DFT results

PbSnS2 (space group R-3m); PBEsol; K_0: 60 GPa
wolframite-type GaTaO₄; MACE-MPA-0 (machine-learned potential); K_0: 185 GPa